Q: What does r²SCAN give for a Ga vacancy defect adjacent to Zn substituting for Ga in wurtzite GaN [P63mc] (spin magnetic moments of 1 and 0 μB in charge states +1 and 0, respectively) (remark: the same atoms are lower as another defect; such barriers missed their lab check, and real ones can be far lower)?
A: The classical barrier to electron trapping by the defect in charge state +1, from configuration-coordinate curves is 0.68 eV, the Marcus barrier height for electron trapping at the defect with charge +1 is 0.95 eV and the Marcus barrier for valence-band hole capture by the 0 charge state is 0.02 eV.

Task: estimate the LAK with a full core hole on r²SCAN geometries result for an O atom (neighbours Ga at 1.87 Å (which has 5 O), In at 2.09 Å (5 O), In at 2.12 Å (5 O); 2.28 Å from the defect) at an O vacancy (charge +2; the missing O was bonded to 2 In and 2 Ga; nearest metals Ga at 2.0 Å, Ga at 2.1 Å, In at 2.4 Å, In at 2.5 Å and Ga at 3.2 Å) in In-Ga-O in the amorphous phase (In:Ga at. ratio 1:1) (broadened by 1 eV, energy scale aligned to the experimental peak of ZnO) (remark: such values missed their lab check; a learned potential made the glass).
Answer: O K-edge onset energy (σ = 0.25 Mb) 531.74 eV, normalized first moment of the O K-edge XAS spectrum over 528–548 eV 538.24 eV, O K-edge XAS peak position (1st of 2 peaks) 533.7 eV and photon energy of O K-edge absorption peak 2 of 2 539.8 eV

Q: What does PBEsol on HSE06 geometries give for Ni on Al's site in α-Al2O3 [R-3c] (charge -2, spin 1/2, about C1 symmetry, nucleus: Ni with 4 O at 1.97 to 2.24 Å, part of the defect and with the most spin)?
A: The net spin within the atom's Voronoi cell is 0.900 electrons.

Task: estimate the TASK on r²SCAN geometries result for Ce_Zn-doped MgZnO2 (Pmc2_1, 3.12% of Zn sites, 6.6×10^20 cm^-3) (ordered-alloy model without spin-orbit coupling, periodic arrangement of neutral dopant atoms, undoped bulk r2SCAN cell dimensions) (remark: the same calculation in HSE06 missed its lab check).
Answer: calculated doping-induced change in the separation of the host-like conduction and valence band edges -0.019 eV

Q: What does rev-vdW-DF2 give for the band of the symmetric N-H stretch of NH2 bonded to Si (the higher in wavenumber of 2 such; one mode per cell) at the reacting site after the step N-H* + SiMe3(NMe2) → N-SiMe3* + HNMe2 on amorphous Si3N4 with 4.3 NH2 and 4.3 NH per nm² (1.2 nm² cell) (remark: not checked against measurements; one small patch, and a learned potential made the glass; the product may have lower forms)?
A: The IIR per cell (E ⊥ surface) is 1.4 km/mol.

Q: What does HSE06 on r²SCAN+rVV10 geometries give for tetragonal (P42/nmc) HfO2:La,H with La at a cation-site fraction of 3.12% and H at an anion-site fraction of 1.56% (fully relaxed, single Hf31LaO63H SQS) (remark: the same calculation in r2SCAN+rVV10 missed its lab check)?
A: The total energy difference with respect to the polar Pca2_1 polymorph is 77.3 meV per formula unit.

Task: estimate the r²SCAN result for migration of the Ru interstitial in zircon (ZrSiO4) (path: the lowest for long-range travel, charge +1) (remark: a change of spin could lower the barrier; not checked against measurements).
Answer: activation barrier for hopping 1.33 eV

Q: What does HSE06 ΔSCF on r²SCAN geometries give for an O atom (of a hydroxyl; neighbours Zn at 2.08 Å (which has 4 O), Zn at 2.08 Å (4 O), In at 2.17 Å (6 O); H at 0.987 Å; 0.99 Å from the defect) at interstitial H (charge +1; as a hydroxyl; nearest metals Zn at 2.5 Å, Zn at 2.5 Å, In at 2.6 Å, In at 2.7 Å and In at 2.8 Å) in amorphous 1:3:2 indium-gallium-zinc oxide (remark: a learned potential made the glass; without the cell's charged background, about 0.2 eV higher per unit of positive charge)?
A: The O 1s BE shift vs. mean O BE of the defect-free film is 1.68 eV.

Q: What does r²SCAN with semicore states give for a Ga atom (bonded to 4 O at 1.82 to 1.85 Å) in amorphous 1:1:2 indium-gallium-zinc oxide (defect-free quenched configuration #8) (remark: such values missed their lab check; a learned potential made the glass)?
A: The ⁷¹Ga NMR quadrupolar coupling parameter C_Q is -9.4 MHz.

Task: estimate the HSE06 result for an O vacancy near the interface of SiO2 on the polar faces of Al0.25Ga0.75N (3.6 Å into the amorphous SiO2 from interface 1, the metal face, (0001), of Al0.25Ga0.75N against SiO2, at a site bonded to 2 Si, Fermi level at the VBM of Al0.25Ga0.75N, against O2 molecules) (remark: one site in one model; not checked against measurements).
Answer: defect formation energy in charge state +2 0.61 eV, defect formation energy in charge state +1 3.13 eV and defect formation energy in charge state 0 6.15 eV

Q: What does RPBE on rescaled r²SCAN geometries give for an isolated 0.64 nm thick (110) slab of cubic OsAl [Pm-3m] (3 atomic layers thick, [1-10] transport direction, T = 300 K) (remark: not checked against measurements)?
A: The ballistic conductance per unit width is 8.57 G₀/nm, the ballistic conductance per unit area is 1.03 ×10¹⁵ S/m², the ratio of ballistic conductance per cross-sectional area to that of the bulk is 0.775 and the conductivity relative to bulk at the same constant relaxation time is 0.552.

Task: estimate the ωB97M-V//ωB97X-D3(BJ) result for the gas-phase ion-pair formation e⁻ + BH(iPr)2 → B(iPr)2⁺ + H⁻ + e⁻ (remark: not checked against measurements).
Answer: thermochemical threshold Eth(0 K) 9.27 eV

Task: estimate the HSEsol result for N substituting for O adjacent to Al substituting for Zn in wurtzite ZnO (energetically preferred configuration in each charge state) (remark: not checked against measurements).
Answer: lowest principal elastic dipole moment at charge 0 (positive sign: defect expands the lattice) -3.2 eV, intermediate eigenvalue of the elastic dipole tensor in charge state 0 (positive for lattice expansion) -3.0 eV and maximum eigenvalue of the elastic dipole tensor Pij for q = 0 (positive = expansive) -2.8 eV

Task: estimate the DD-r²SCAN result for Nb on Zr's site next to Si on Zr's site in monoclinic ZrO2 [P21/c] (in its lowest form at each charge) (remark: the supercell may bias an open shell's anisotropy; not checked against measurements).
Answer: lowest principal value of the elastic dipole tensor for q = -1, EF = E_VBM (positive = expansive) -16.1 eV, elastic dipole tensor, middle principal component, q = -1, EF at VBM, positive if the defect expands the lattice 5.3 eV and elastic dipole tensor, max. principal value (q = -1, EF at VBM, > 0 for expansion) 9.9 eV

Q: What does LAK on r²SCAN+rVV10 geometries give for 2H-WSe2:Re (P63/mmc, [Re] = 3.2×10²⁰ cm⁻³, 2% of W sites) (3D bulk layered phase, charge-neutral ordered dopants, undoped r2SCAN+rVV10 cell, mm2 dopant site, no spin-orbit) (remark: not checked against measurements; another form is close in energy, and other methods may prefer it)?
A: The VBM shift upon doping, with host-core alignment is -0.014 eV, the band-unfolding weight of the VBM state is 98 %, the rhenium character of the valence band edge is 1.6 %, the valence-band-edge spin splitting ΔEv (minority − majority) is 0.023 eV, the energy shift of the bottom of the conduction band on doping, with the cores of the host atoms lined up is 0.000 eV and the unfolded weight at the conduction band edge Ec is 86 %.

Task: estimate the HSE06 result for Ge substituting for Te in cubic ordered Mg0.75Cd0.25Te [P-43m] (ordered alloy, chemical potentials referenced to the elemental phases) (remark: not checked against measurements).
Answer: formation energy at the VBM for charge state -2 7.55 eV

Q: What does r²SCAN+rVV10 give for the reaction Ge-O-H* + SiMe3(NMe2) → Ge-O-SiMe3* + HNMe2 (next cycle's ligand exchange; following O-H* + GeCl4 → O-GeCl3* + HCl and then O-GeCl3* + H2O → O-GeCl2(OH)* + HCl and then O-GeCl2(OH)* + H2O → O-GeCl(OH)2* + HCl and then O-GeCl(OH)2* + H2O → O-Ge(OH)3* + HCl; the grafted Ge is bonded to one O of the surface) on α-cristobalite SiO2(101) surface with 4.9 single silanol groups/nm² (periodic cell with a 1.63 nm² cross section)?
A: The d(Si–O) of the new bond in the product is 1.68 Å.

Task: estimate the r²SCAN molecular dynamics result for the recoil ejection of Hf from the surface of monoclinic HfO2(001) hydroxylated with 7.6 bridging OH/nm² (hafnium at a depth of 1.70 Å from the slab's highest atom, attached through 6 Hf–O bonds, recoiling perpendicularly outward, 0 K, 1.06 nm² cell) (remark: not checked against measurements; may be off, as the trajectory didn't conserve energy well).
Answer: estimated asymptotic outward kinetic energy of HfO(OH)2 for an initial recoil energy of 12.63 eV 0.27 eV

Task: estimate the r²SCAN molecular dynamics result for the recoil ejection of Si from the surface of bare CoSi2(111), ending in a Si-Co-Si trilayer (kick along the outward normal to the Si atom, which has 3 Si-Si and 3 Si-Co bonds to the surface and is outermost, 1.10 nm² cell at 0 K) (remark: not checked against measurements).
Answer: estimated residual outward kinetic energy of Si after escape, for a recoil energy of 6.962 eV 0.16 eV and estimated residual outward kinetic energy of Si after escape, for a recoil energy of 8.96 eV 2.40 eV

Q: What does r²SCAN-D4/SMD//B3LYP-D4 give for the aqueous cleavage of the Si-Si bond of SiH(NH2)2-SiH3 (a cluster model of silicon-rich nitride) by water (in neat water with 3 additional explicit waters, associative route) (remark: this method missed its lab check)?
A: The ΔG‡(25 °C, largest rise from reactants or any earlier minimum) is 58.0 kJ/mol and the log10 of the reaction rate per bond in 1/s from the Eyring equation for pure water at 25 °C is 2.6.

Task: estimate the RPBE on rescaled r²SCAN geometries result for an isolated 0.8 nm thick (100) slab of tetragonal CuAl2 [I4/mcm] (8-layer slab, Al-terminated on both sides, outermost Al–Al interlayer spacing 1.09 Å before relaxation, ordered Cl adlayer on the top surface at 3.5 atoms/nm², transport along [010] at 300 K) (remark: not checked against measurements).
Answer: width-normalized ballistic conductance at ΔEF = -0.2 eV 7.32 G₀/nm, width-normalized ballistic conductance at ΔEF = -0.1 eV 7.61 G₀/nm, width-normalized ballistic conductance at ΔEF = +0.1 eV 7.77 G₀/nm and width-normalized ballistic conductance at ΔEF = +0.2 eV 7.52 G₀/nm

Task: estimate the r²SCAN+rVV10 result for polar orthorhombic (Pca21) HfO2 with Sr on 6.25% of the cation sites and compensating vacancies on 3.12% of the O sites ((111) film at 0% biaxial strain, one quasi-random Hf30Sr2O62 cell, uniform polarization reversal through the tetragonal structure) (remark: not checked against measurements; the tetragonal structure is distorted).
Answer: activation barrier for ferroelectric switching 75.7 meV per formula unit, relative energy of the reversed state (initial state = 0, dopants not redistributed) 74.1 meV per formula unit, spontaneous polarization Ps (half the switched charge along c) 41.5 μC/cm2 and out-of-plane spontaneous polarization 24.1 μC/cm2

Task: estimate the PBEsol on r²SCAN geometries result for the Al PKA in AlF3 (α-AlF3, CN = 6 (F), 176 atoms, 0 K, knock-on along the Miller–Bravais direction [0.3 0.7 -1 0.59], 9° from the closest bond, miss distance 0.3 Å to the F atom 1.8 Å in front, one MD run with 67.5 eV PKA energy) (remark: not checked against measurements).
Answer: stored energy of the relaxed damage 5.28 eV

Task: estimate the transition-state theory on r²SCAN+rVV10 result for the etch step (*Si)(*SiH)2Si• + NF3(g) → (*Si)(*SiH)2SiF + NF2(g) (the dangling bond taking F from NF3) on H-terminated Si(110) (one H per surface Si atom) (periodic slab with a lateral area of 1.25 nm²) (remark: this method missed its lab check on barriers; semilocal DFT tends to lower or remove radicals' barriers).
Answer: common logarithm of the rate in s⁻¹ per empty site for crossing the barrier from the gas at 1 Torr and 25 °C 3.1, common logarithm of the rate in s⁻¹ per empty site for crossing the barrier from the gas at 1 Torr and 250 °C 3.2, common logarithm of the rate in s⁻¹ per empty site for crossing the barrier from the gas at 1 Torr and 600 °C 3.4 and log₁₀ of the surface reaction rate constant k (s⁻¹) from the adsorbed state at 25 °C 11.5